{"formula": "MgCoO3 (0001) surface", "sg": "R-3", "case": "13.5 Å thick layer", "xc": "PBEsol+DMFT", "largest lasting magnetic moment of any d shell in the paramagnetic regime [μ_B]": 1.010, "max. instantaneous d moment [μ_B]": 1.559}
{"formula": "RbCrSe2 (11-20) surface", "sg": "P-3m1", "case": "7.6 Å thick layer", "xc": "PBEsol+DMFT", "largest lasting magnetic moment of any d shell in the paramagnetic regime [μ_B]": 3.255, "max. instantaneous d moment [μ_B]": 3.469}
{"formula": "AgMnSe2", "sg": "R3m", "case": "(11-20) surface, 3.7 Å film", "xc": "PBEsol+DMFT", "remark": "not the ground state", "largest lasting magnetic moment of any d shell in the paramagnetic regime [μ_B]": 3.771, "max. instantaneous d moment [μ_B]": 3.906}
{"formula": "TiIrSi", "sg": "P31m", "case": "neutral Ti vacancy, 27-atom cell", "xc": "PBEsol+DMFT", "largest lasting magnetic moment of any d shell in the paramagnetic regime [μ_B]": 0.126, "max. instantaneous d moment [μ_B]": 1.585}
{"formula": "Mg3CoAu2", "sg": "P4/mmm", "xc": "PBEsol+DMFT", "largest lasting magnetic moment of any d shell in the paramagnetic regime [μ_B]": 0.491, "max. instantaneous d moment [μ_B]": 1.371, "quasiparticle mass renormalization": 1.581}
{"formula": "ScVAu4", "sg": "P4/mmm", "case": "(101) surface, 12.8 Å film", "xc": "PBEsol+DMFT", "largest lasting magnetic moment of any d shell in the paramagnetic regime [μ_B]": 3.160, "max. instantaneous d moment [μ_B]": 3.369}
{"formula": "MnCo7", "sg": "Fm-3m", "xc": "PBEsol+DMFT", "largest lasting magnetic moment of any d shell in the paramagnetic regime [μ_B]": 2.239, "max. instantaneous d moment [μ_B]": 2.837}
{"formula": "MgNi3 (10-10) surface", "sg": "P6_3/mmc", "case": "8.9 Å thick layer", "xc": "PBEsol+DMFT", "largest lasting magnetic moment of any d shell in the paramagnetic regime [μ_B]": 0.395, "max. instantaneous d moment [μ_B]": 0.998, "quasiparticle mass renormalization": 2.201}
{"formula": "ZrIrPdAl", "sg": "F-43m", "xc": "PBEsol+DMFT", "largest lasting magnetic moment of any d shell in the paramagnetic regime [μ_B]": 0.016, "max. instantaneous d moment [μ_B]": 0.768, "quasiparticle mass renormalization": 1.010}
{"formula": "Hf3Zr3IrSb2", "sg": "P31m", "case": "Mo substitutional on Zr, 1 out of 9", "xc": "PBEsol+DMFT", "largest lasting magnetic moment of any d shell in the paramagnetic regime [μ_B]": 0.129, "max. instantaneous d moment [μ_B]": 1.843}
{"formula": "VCo3 (0001) surface", "sg": "P6_3/mmc", "case": "12.0 Å thick layer", "xc": "PBEsol+DMFT", "largest lasting magnetic moment of any d shell in the paramagnetic regime [μ_B]": 0.454, "max. instantaneous d moment [μ_B]": 1.919, "quasiparticle mass renormalization": 1.609}
{"formula": "LaMn3Rh3P4", "sg": "P-6m2", "xc": "PBEsol+DMFT", "largest lasting magnetic moment of any d shell in the paramagnetic regime [μ_B]": 0.944, "max. instantaneous d moment [μ_B]": 2.142, "quasiparticle mass renormalization": 2.065}
{"formula": "Ti4MnAu3", "sg": "P4/mmm", "case": "Zr substituting for Ti (13-fold site), 12.5% Zr", "xc": "PBEsol+DMFT", "largest lasting magnetic moment of any d shell in the paramagnetic regime [μ_B]": 0.561, "max. instantaneous d moment [μ_B]": 1.823}
{"formula": "BaNiGa2 (11-20) surface", "sg": "R-3m", "case": "4.1 Å thick layer", "xc": "PBEsol+DMFT", "largest lasting magnetic moment of any d shell in the paramagnetic regime [μ_B]": 0.086, "max. instantaneous d moment [μ_B]": 0.969, "quasiparticle mass renormalization": 1.127}
{"formula": "Sn2Cr3Se8", "sg": "C2/m", "case": "neutral Se-site vacancy (next to 2 Cr and 1 Sn), 26-atom supercell", "xc": "PBEsol+DMFT", "largest lasting magnetic moment of any d shell in the paramagnetic regime [μ_B]": 3.660, "max. instantaneous d moment [μ_B]": 3.833}
{"formula": "MoIrCo3Ni3", "sg": "P-4m2", "xc": "PBEsol+DMFT", "largest lasting magnetic moment of any d shell in the paramagnetic regime [μ_B]": 0.566, "max. instantaneous d moment [μ_B]": 1.788}
{"formula": "YMn2Pd9", "sg": "P4/mmm", "xc": "PBEsol+DMFT", "remark": "not the ground state", "largest lasting magnetic moment of any d shell in the paramagnetic regime [μ_B]": 4.067, "max. instantaneous d moment [μ_B]": 4.152}
{"formula": "HfTiAg2", "sg": "P4mm", "xc": "PBEsol+DMFT", "largest lasting magnetic moment of any d shell in the paramagnetic regime [μ_B]": 0.140, "max. instantaneous d moment [μ_B]": 1.666}
{"formula": "LaCo4B", "sg": "P6/mmm", "case": "Zr substitutional on La (18-fold site), 1 out of 6", "xc": "PBEsol+DMFT", "largest lasting magnetic moment of any d shell in the paramagnetic regime [μ_B]": 1.068, "max. instantaneous d moment [μ_B]": 1.671}
{"formula": "TiFeNiAl", "sg": "F-43m", "case": "neutral Ti vacancy, 32-atom cell", "xc": "PBEsol+DMFT", "largest lasting magnetic moment of any d shell in the paramagnetic regime [μ_B]": 0.984, "max. instantaneous d moment [μ_B]": 1.953}
{"formula": "Fe3B4", "sg": "Immm", "case": "S substitutional on B (9-fold site), 1 out of 20", "xc": "PBEsol+DMFT", "largest lasting magnetic moment of any d shell in the paramagnetic regime [μ_B]": 1.093, "max. instantaneous d moment [μ_B]": 1.959}
{"formula": "MgRu4FeGa2", "sg": "P4/mmm", "case": "Si substitutional on Ga (14-fold site), 1 out of 8", "xc": "PBEsol+DMFT", "remark": "not the ground state", "largest lasting magnetic moment of any d shell in the paramagnetic regime [μ_B]": 2.351, "max. instantaneous d moment [μ_B]": 2.650}
{"formula": "VMnFeAl", "sg": "F-43m", "xc": "PBEsol+DMFT", "largest lasting magnetic moment of any d shell in the paramagnetic regime [μ_B]": 0.655, "max. instantaneous d moment [μ_B]": 1.995}
{"formula": "InMnI3", "case": "(110) film, about 8 Å thick (on the ordered crystal's own axes)", "xc": "PBEsol+DMFT", "remark": "not the ground state", "largest lasting magnetic moment of any d shell in the paramagnetic regime [μ_B]": 4.843, "max. instantaneous d moment [μ_B]": 4.859}